Computed values

low-density amorphous structure of InGaZnO₄ at 5.24 grams per cubic centimetre, Ga atom (bonded to 4 O; 3.66 Å from the defect) at an O vacancy (charge 0; the missing O was bonded to 2 In and 2 Zn; nearest metals In at 1.5 Å, Zn at 2.3 Å, In at 2.3 Å, Zn at 3.3 Å and Ga at 3.4 Å)
functional: r2SCAN
remark: not checked against measurements; a learned potential made the glass; with the core hole its sign may differ
initial-state Ga 1s binding-energy shift (relative to its element's mean in the defect-free film): 0.16 eV
initial-state Ga 1s binding-energy shift (relative to the same atom without the defect): 0.19 eV